{"formula": "tetragonal TiHf4CN4", "sg": "I4/m", "case": "neutral carbon on the nitrogen site (C_N), calculated in a cell of 30 atoms", "xc": "r²SCAN", "N(E) within ~0.4 eV of EF [states/eV per atom]": 0.288}
{"formula": "orthorhombic ordered Mg0.4Cd0.6Se0.4Te0.6 (100)", "sg": "Imm2", "case": "8.9 Å thick", "xc": "HSE06", "remark": "doubtful: the cells may differ in a second way, such as a distortion that only some of them made, so their differences needn't come from the stated change", "ionization potential (IP) [eV]": 6.0}